{"formula": "initially bare ZrN(100), after adsorbing 19.1 Cl per nm²", "case": "reaction HCl(g) → Cl(surface) + 1/2 H2(g), 0.84 nm² cell", "xc": "RPBE//r²SCAN+rVV10", "remark": "not checked against measurements; a rebuilt layer, which a real surface needn't reach; its electronic state is in doubt; the slab may be too thin", "ΔEr averaged over coverage from 0 to this value [eV]": -0.84}
{"formula": "initially bare MgO(100), after adsorbing 8.5 HBr per nm²", "case": "reaction HBr(g) → HBr(surface, split or whole), 1.41 nm² cell", "xc": "rev-vdW-DF2//r²SCAN+rVV10", "remark": "not checked against measurements; a rebuilt layer, which a real surface needn't reach", "coverage-averaged reaction energy, 5.7 nm⁻² → this coverage [eV]": -1.21}
{"formula": "Si(110) with one H on every top Si atom after H→I exchange of 9.6 per nm²", "case": "reaction H(surface) + HI(g) → I(surface) + H2(g), surface unit cell of 1.25 nm²", "xc": "rev-vdW-DF2//r²SCAN+rVV10", "remark": "r2SCAN+rVV10 missed its lab check on metals; a rebuilt layer, which a real surface needn't reach", "ΔEr averaged over coverage from 0 to this value [eV]": -0.51, "coverage-averaged reaction energy, 7.2 nm⁻² → this coverage [eV]": -0.12}
{"formula": "initially bare Ag(111), after adsorbing 1.2 N per nm²", "case": "reaction 1/2 N2(g) → N(surface), 0.86 nm² cell", "xc": "r²SCAN+rVV10", "remark": "this method missed its lab check", "ΔEr averaged over coverage from 0 to this value [eV]": 2.88}
{"formula": "initially bare Cu2O(111), after replacing 2.4 O per nm² by 2 Cl each", "case": "reaction O(surface) + 2 HCl(g) → 2 Cl(surface) + H2O(g), 1.24 nm² cell", "xc": "rev-vdW-DF2//r²SCAN+rVV10", "remark": "not checked against measurements; a rebuilt layer, which a real surface needn't reach", "ΔEr averaged over coverage from 0 to this value [eV]": -2.48, "coverage-averaged reaction energy, 0.8 nm⁻² → this coverage [eV]": -2.21}
{"formula": "fluorinated anatase TiO2(101), with 5.2 terminal F and 5.2 bridging F per nm², after replacing 3.4 O per nm² by 2 F each", "case": "reaction O(surface) + 2 HF(g) → 2 F(surface) + H2O(g), 1.16 nm² cell", "xc": "HSE06//r²SCAN+rVV10", "remark": "not checked against measurements; a rebuilt layer, which a real surface needn't reach", "ΔEr averaged over coverage from 0 to this value [eV]": -0.72, "coverage-averaged reaction energy, 2.6 nm⁻² → this coverage [eV]": -0.97}
{"formula": "4H-SiC(000-1):H (1 ML H on the top C layer) after substitution of 6.1 H nm⁻² by I", "case": "reaction H(surface) + HI(g) → I(surface) + H2(g), surface unit cell of 0.98 nm²", "xc": "RPBE//r²SCAN+rVV10", "remark": "r2SCAN+rVV10 missed its lab check on metals; on the hexagonally stacked one of this polytype's two terraces", "ΔEr averaged over coverage from 0 to this value [eV]": 1.27, "coverage-averaged reaction energy, 3.1 nm⁻² → this coverage [eV]": 1.81}
{"formula": "initially bare Au(100), after adsorbing 3.0 S per nm²", "case": "reaction 1/2 S2(g) → S(surface), 1.34 nm² cell", "xc": "RPBE//r²SCAN+rVV10", "remark": "r2SCAN+rVV10 missed its lab check", "ΔEr averaged over coverage from 0 to this value [eV]": -0.85, "coverage-averaged reaction energy, 0.7 nm⁻² → this coverage [eV]": -0.88}
{"formula": "Ru(0001) surface with a (2×2) quarter-monolayer oxygen overlayer at hcp sites and 15.9 subsequently adsorbed fluorine atoms per nm²", "case": "reaction HF(g) → F(surface) + 1/2 H2(g), surface unit cell of 1.01 nm²", "xc": "rev-vdW-DF2//r²SCAN+rVV10", "remark": "r2SCAN+rVV10 missed its lab check; a rebuilt layer, which a real surface needn't reach", "ΔEr averaged over coverage from 0 to this value [eV]": 0.30}
{"formula": "NiSi(010) (Pnma, b < a and b < c) with 7.1 S atoms per nm² adsorbed on the clean surface", "case": "reaction 1/2 S2(g) → S(surface), surface unit cell of 1.13 nm²", "xc": "RPBE//r²SCAN+rVV10", "remark": "not checked against measurements; a rebuilt layer, which a real surface needn't reach; the starting surface has a lower form", "ΔEr averaged over coverage from 0 to this value [eV]": -1.86, "coverage-averaged reaction energy, 3.5 nm⁻² → this coverage [eV]": -1.59}
{"formula": "initially bare GaN(10-10), after replacing 2.0 N per nm² by 3 Br each", "case": "reaction N(surface) + 3 HBr(g) → 3 Br(surface) + NH3(g), 0.99 nm² cell", "xc": "r²SCAN+rVV10", "remark": "not checked against measurements", "ΔEr averaged over coverage from 0 to this value [eV]": -4.56, "coverage-averaged reaction energy, 1.0 nm⁻² → this coverage [eV]": -4.36}
{"formula": "Br-covered Ir(100) at a coverage of 6.8 Br atoms/nm², starting from the clean surface", "case": "reaction Br(g) → Br(surface), surface unit cell of 1.18 nm²", "xc": "r²SCAN+rVV10", "remark": "this method missed its lab check", "ΔEr averaged over coverage from 0 to this value [eV]": -3.39}
{"formula": "F-covered Rh(111) at a coverage of 24.1 F atoms/nm², starting from the clean surface", "case": "reaction HF(g) → F(surface) + 1/2 H2(g), surface unit cell of 0.75 nm²", "xc": "RPBE//r²SCAN+rVV10", "remark": "r2SCAN+rVV10 missed its lab check; a rebuilt layer, which a real surface needn't reach; r2SCAN+rVV10's magnetism here may be an artefact", "ΔEr averaged over coverage from 0 to this value [eV]": 0.84}
{"formula": "α-quartz SiO2(10-10) with 7.6 vicinal silanols per nm², after adsorbing 3.1 HCl per nm²", "case": "reaction HCl(g) → HCl(surface, split or whole), surface unit cell of 1.31 nm²", "xc": "RPA@PBEsol//r²SCAN+rVV10", "remark": "not checked against measurements", "ΔEr averaged over coverage from 0 to this value [eV]": -0.27}
{"formula": "bixbyite Y2O3(111) with 6.2 O nm⁻² substituted by S, starting from the clean surface", "case": "reaction O(surface) + H2S(g) → S(surface) + H2O(g), surface unit cell of 1.94 nm²", "xc": "(RPA+rSE)@PBEsol//r²SCAN+rVV10", "remark": "not checked against measurements; a rebuilt layer, which a real surface needn't reach; rSE may overbind here", "ΔEr averaged over coverage from 0 to this value [eV]": 0.30}
{"formula": "initially bare Nb(110), after adsorbing 13.0 Br per nm²", "case": "reaction Br(g) → Br(surface), 0.92 nm² cell", "xc": "rev-vdW-DF2//r²SCAN+rVV10", "remark": "r2SCAN+rVV10 missed its lab check; a rebuilt layer, which a real surface needn't reach", "ΔEr averaged over coverage from 0 to this value [eV]": -3.40}